According to r2SCAN meta-GGA, an H-occupied O vacancy in amorphous In-Zn oxide with In:Zn = 2:1 (H bound to a pair of Zn atoms at distances of 1.62 and 1.72 Å, q = +1, no O closer to H than the one at 2.60 Å) (remark: a learned potential made the glass; this method's wavenumbers just missed their lab check) has a highest harmonic wavenumber of H of 1628 cm^-1 and a net Bader charge of H of -0.43 e. According to r2SCAN meta-GGA, an O vacancy holding one H in amorphous In-Zn oxide (In:Zn = 1:3) (charge -1, with H bonded to Zn at 1.62 Å, In at 1.96 Å, and 2.60 Å from the nearest O) (remark: a learned potential made the glass; this method's wavenumbers just missed their lab check) has a highest harmonic wavenumber of H of 1690 cm^-1 and a net Bader charge of H of -0.45 e. At the r2SCAN meta-GGA level, H interstitial in an amorphous In-Si mixed oxide (In:Si = 5:1 by moles of metal) (total charge -1, r(In–H) = 1.70 Å, r(H···O) = 2.27 Å to the nearest O) (remark: a learned potential made the glass; this method's wavenumbers just missed their lab check) shows a highest harmonic wavenumber of H of 1857 cm^-1 and a net Bader charge of H of -0.26 e. At the r2SCAN meta-GGA level, hydrogen interstitial defect in amorphous In-Ga-Zn oxide of metal composition In:Ga:Zn = 10:1:1 (total charge -1, r(In–H) = 1.76 Å, r(H···O) = 2.68 Å to the nearest O) (remark: a learned potential made the glass; this method's wavenumbers just missed their lab check) shows a highest harmonic wavenumber of H of 1643 cm^-1 and a net Bader charge of H of -0.39 e. According to r2SCAN meta-GGA, an O vacancy filled by one H in amorphous In-Ga-Zn oxide, In:Ga:Zn atomic ratio 2:1:3 (H bound to a pair of Zn atoms at distances of 1.59 and 1.84 Å, q = +1, no O closer to H than the one at 2.75 Å) (remark: a learned potential made the glass; this method's wavenumbers just missed their lab check) has a highest harmonic wavenumber of H of 1644 cm^-1 and a net Bader charge of H of -0.41 e. At the r2SCAN meta-GGA level, hydrogen interstitial defect in amorphous In-Ga-Zn oxide of metal composition In:Ga:Zn = 2:1:2 (-1 charge state, H–Zn and H–In bond lengths 1.63 and 1.89 Å, shortest H···O distance 2.81 Å) (remark: a learned potential made the glass; this method's wavenumbers just missed their lab check) shows a highest harmonic wavenumber of H of 1648 cm^-1 and a net Bader charge of H of -0.42 e. At the r2SCAN meta-GGA level, an O vacancy filled by one H in amorphous In-Ga-Zn oxide, In:Ga:Zn atomic ratio 4:1:1 (-1 charge state, H–Ga and H–In bond lengths 1.57 and 1.99 Å, shortest H···O distance 2.24 Å) (remark: a learned potential made the glass; this method's wavenumbers just missed their lab check) shows a highest harmonic wavenumber of H of 2000 cm^-1 and a net Bader charge of H of -0.45 e. According to r2SCAN meta-GGA, H interstitial in an amorphous In-Zn mixed oxide (In:Zn = 1:2 by moles of metal) (-1 charge state, H–Zn and H–In bond lengths 1.60 and 1.82 Å, shortest H···O distance 2.37 Å) (remark: a learned potential made the glass; this method's wavenumbers just missed their lab check) has a highest harmonic wavenumber of H of 2038 cm^-1 and a net Bader charge of H of -0.44 e. According to r2SCAN meta-GGA, an O vacancy filled by one H in amorphous In-Ga-Zn oxide, In:Ga:Zn atomic ratio 1:4:1 (-1 charge state, H–Zn and H–Ga bond lengths 1.70 and 1.80 Å, shortest H···O distance 2.45 Å) (remark: a learned potential made the glass; this method's wavenumbers just missed their lab check) has a highest harmonic wavenumber of H of 1352 cm^-1 and a net Bader charge of H of -0.48 e. According to r2SCAN meta-GGA, an H-occupied O vacancy in amorphous In-Sn oxide with In:Sn = 9:1 (+1 charge state, H–Sn and H–In bond lengths 1.81 and 2.25 Å, shortest H···O distance 2.54 Å) (remark: a learned potential made the glass; this method's wavenumbers just missed their lab check) has a highest harmonic wavenumber of H of 1485 cm^-1 and a net Bader charge of H of -0.44 e. According to r2SCAN meta-GGA, hydrogen interstitial defect in amorphous In-Ga-Zn oxide of metal composition In:Ga:Zn = 5:1:6 (total charge -1, r(Zn–H) = 1.58 Å, r(H···O) = 2.62 Å to the nearest O) (remark: a learned potential made the glass; this method's wavenumbers just missed their lab check) has a highest harmonic wavenumber of H of 1713 cm^-1 and a net Bader charge of H of -0.39 e. At the r2SCAN meta-GGA level, an O vacancy holding one H in amorphous In-Zn oxide (In:Zn = 5:1) (charge +1, with H bonded to In at 1.79 Å, In at 2.24 Å, and 2.54 Å from the nearest O) (remark: a learned potential made the glass; this method's wavenumbers just missed their lab check) shows a highest harmonic wavenumber of H of 1577 cm^-1 and a net Bader charge of H of -0.42 e. At the r2SCAN meta-GGA level, interstitial H in amorphous InGaZnO4 (cooled at 270 K/ps) (charge -1, with H bonded to Ga at 1.57 Å, Ga at 2.03 Å, and 2.39 Å from the nearest O) (remark: a learned potential made the glass; this method's wavenumbers just missed their lab check) shows a highest harmonic wavenumber of H of 1859 cm^-1 and a net Bader charge of H of -0.45 e. At the r2SCAN meta-GGA level, an H-occupied O vacancy in amorphous In-Ga oxide with In:Ga = 1:2 (-1 charge state, H–Ga and H–In bond lengths 1.53 and 2.26 Å, shortest H···O distance 2.44 Å) (remark: a learned potential made the glass; this method's wavenumbers just missed their lab check) shows a highest harmonic wavenumber of H of 1943 cm^-1 and a net Bader charge of H of -0.42 e. According to r2SCAN meta-GGA, an O vacancy filled by one H in amorphous In-Ga-Zn oxide, In:Ga:Zn atomic ratio 3:1:2 (+1 charge state, H–Ga and H–In bond lengths 1.71 and 1.97 Å, shortest H···O distance 2.44 Å) (remark: a learned potential made the glass; this method's wavenumbers just missed their lab check) has a highest harmonic wavenumber of H of 1386 cm^-1 and a net Bader charge of H of -0.47 e. At the r2SCAN meta-GGA level, interstitial H in amorphous In-Ga-Zn oxide (In:Ga:Zn = 4:2:3) (charge -1, with H bonded to In at 1.88 Å, Ga at 1.97 Å, Ga at 2.06 Å, and 2.43 Å from the nearest O) (remark: a learned potential made the glass; this method's wavenumbers just missed their lab check) shows a highest harmonic wavenumber of H of 1307 cm^-1 and a net Bader charge of H of -0.48 e. At the r2SCAN meta-GGA level, hydrogen interstitial defect in amorphous In-Ga-Zn oxide of metal composition In:Ga:Zn = 2:3:1 (total charge -1, r(In–H) = 1.74 Å, r(H···O) = 2.54 Å to the nearest O) (remark: a learned potential made the glass; this method's wavenumbers just missed their lab check) shows a highest harmonic wavenumber of H of 1667 cm^-1 and a net Bader charge of H of -0.37 e. According to r2SCAN meta-GGA, hydrogen interstitial defect in amorphous In-Ga-Zn oxide of metal composition In:Ga:Zn = 1:3:2 (total charge -1, r(Zn–H) = 1.58 Å, r(H···O) = 2.56 Å to the nearest O) (remark: a learned potential made the glass; this method's wavenumbers just missed their lab check) has a highest harmonic wavenumber of H of 1686 cm^-1 and a net Bader charge of H of -0.45 e. At the r2SCAN meta-GGA level, an O vacancy holding one H in amorphous In-Zn oxide (In:Zn = 1:5) (charge +1, with H bonded to Zn at 1.76 Å, Zn at 1.78 Å, Zn at 1.97 Å, and 2.75 Å from the nearest O) (remark: a learned potential made the glass; this method's wavenumbers just missed their lab check) shows a highest harmonic wavenumber of H of 1293 cm^-1 and a net Bader charge of H of -0.48 e. At the r2SCAN meta-GGA level, H interstitial in an amorphous In-Ga mixed oxide (In:Ga = 2:1 by moles of metal) (defect charge -1, three In–H bonds of 1.87, 1.99 and 2.43 Å, nearest O at 2.40 Å from H) (remark: a learned potential made the glass; this method's wavenumbers just missed their lab check) shows a highest harmonic wavenumber of H of 1420 cm^-1 and a net Bader charge of H of -0.47 e. At the r2SCAN meta-GGA level, an H-occupied O vacancy in amorphous In-Ga oxide with In:Ga = 3:1 (defect charge -1, three In–H bonds of 1.99, 2.09 and 2.31 Å, nearest O at 2.42 Å from H) (remark: a learned potential made the glass; this method's wavenumbers just missed their lab check) shows a highest harmonic wavenumber of H of 1237 cm^-1 and a net Bader charge of H of -0.52 e. At the r2SCAN meta-GGA level, an O vacancy holding one H in amorphous Ga-Zn oxide (Ga:Zn = 5:1) (charge -1, with H bonded to Zn at 1.67 Å, Ga at 1.78 Å, and 2.37 Å from the nearest O) (remark: a learned potential made the glass; this method's wavenumbers just missed their lab check) shows a highest harmonic wavenumber of H of 1430 cm^-1 and a net Bader charge of H of -0.46 e. At the r2SCAN meta-GGA level, an H-occupied O vacancy in amorphous In-Ga oxide with In:Ga = 1:1 (+1 charge state, H–Ga and H–In bond lengths 1.65 and 1.89 Å, shortest H···O distance 2.80 Å) (remark: a learned potential made the glass; this method's wavenumbers just missed their lab check) shows a highest harmonic wavenumber of H of 1778 cm^-1 and a net Bader charge of H of -0.45 e. According to r2SCAN meta-GGA, an O vacancy holding one H in amorphous Ga-Zn oxide (Ga:Zn = 1:5) (charge +1, with H bonded to Ga at 1.61 Å, Zn at 1.76 Å, and 2.78 Å from the nearest O) (remark: a learned potential made the glass; this method's wavenumbers just missed their lab check) has a highest harmonic wavenumber of H of 1736 cm^-1 and a net Bader charge of H of -0.42 e.